Computed values

We ran DFT-PBEsol on amorphous Ta72Si18C10 (a-Ta72Si18C10) (melt-quenched) (remark: a learned potential made the glass) and found that its ρ is 14.2 g/cc.

We ran rev-vdW-DF2 on the solid phase of MnSn(CO)5Cl3 (molecular crystal, space group P21/c, 8 formula units per primitive cell) and found that its mass density is 2.371 g/cc, its lattice constant along the unique axis is 13.110 Å and its Γ-point frequency of the lowest optical branch is 20 cm-1.

We ran r²SCAN+rVV10 on Ho-substituted m-phase Hf0.5Zr0.5O2 (P21/c) with a Ho cation fraction of 18.8% and a compensating O-vacancy fraction of 4.69% (stress-free, one quasi-random Hf13Zr13Ho6O61 cell) and found that its ρ is 7.972 g/cc and its effective infrared-active mode frequency is 335 cm-1.

When Ho-substituted m-phase ZrO2 (P21/c) with a Ho cation fraction of 12.5% and a compensating O-vacancy fraction of 3.12% (stress-free, one quasi-random Zr28Ho4O62 cell) is calculated with r²SCAN+rVV10, the ρ is 6.116 g/cc and the effective infrared-active mode frequency is 337 cm-1.

We ran DFT-PBEsol on amorphous Mo36Si24N40 (a-Mo36Si24N40) (melt-quenched) (remark: a learned potential made the glass) and found that its ρ is 6.26 g/cc.

We ran r²SCAN+rVV10 on magnesium and tungsten co-doped HfO2, monoclinic P21/c polymorph, 6.25% and 6.25% of cation sites respectively (stress-free, one quasi-random Hf28Mg2W2O64 cell) and found that its ρ is 9.851 g/cc and its effective infrared-active mode frequency is 338 cm-1.

We ran DFT-PBEsol on amorphous Ti60Si15C25 (a-Ti60Si15C25) (melt-quenched) (remark: some light atoms bonded to each other; a learned potential made the glass) and found that its ρ is 4.53 g/cc.

We ran rev-vdW-DF2 on solid Ti(C12H14NO)2(NMe2)2 (C12H14NO has SMILES CC([O-])=CC(C)=Nc1ccc(C)cc1) (molecular crystal, space group P21/c, 4 formula units per primitive cell, hypothetical packing copied from the Hf analogue) and found that its mass density is 1.261 g/cc and its lattice constant along the unique axis is 9.065 Å.

We ran DFT-PBEsol on randomly distributed substitutional Ag on Rh sites in cubic Rh (elemental rhodium) (Fm-3m) (2.9 per 100 lattice sites) and found that its mass density is 12.6 g/cc and its ΔV/V0 vs. the defect-free crystal with equal site count (uncertainty ≥ 0.5 percentage points) is 0.6 %.

When randomly distributed substitutional Ti on Ru sites in hexagonal Ru (elemental ruthenium) (P6_3/mmc) (12.0 per 100 lattice sites) is calculated with DFT-PBEsol, the mass density is 11.7 g/cc and the ΔV/V0 vs. the defect-free crystal with equal site count (uncertainty ≥ 0.5 percentage points) is 1.9 %.

We ran r²SCAN+rVV10 on vacancy-compensated N-doped tetragonal Hf0.5Zr0.5O2 (P42/nmc), with N on 3.12% of anion sites and vacancies on 1.56% of O sites (clamped to the polar phase's (001) plane at -2% biaxial strain, in its own lowest orientation, one quasi-random Hf16Zr16O61N2 cell) (remark: the tetragonal cell is distorted, and is tetragonal only on average) and found that its ρ is 8.475 g/cc and its effective infrared-active mode frequency is 233 cm-1.

We ran r²SCAN+rVV10 on HfO2:(Al,W) in the polar Pca2₁ phase, on 6.25% and 3.12% of cation sites respectively (stress-free, one quasi-random Hf29Al2WO64 cell) and found that its ρ is 10.192 g/cc and its effective infrared-active mode frequency is 302 cm-1.

We ran DFT-PBEsol on randomly distributed substitutional Pt on Cu sites in cubic Cu (copper) (Fm-3m) (2.9 per 100 lattice sites) and found that its mass density is 9.78 g/cc and its ΔV/V0 vs. the defect-free crystal with equal site count (uncertainty ≥ 0.5 percentage points) is 1.5 %.

We ran DFT-PBEsol on randomly distributed substitutional W on Ta sites in cubic Ta (elemental tantalum) (Im-3m) (12.0 per 100 lattice sites) and found that its mass density is 17.5 g/cc and its ΔV/V0 vs. the defect-free crystal with equal site count (uncertainty ≥ 0.5 percentage points) is -1.6 %.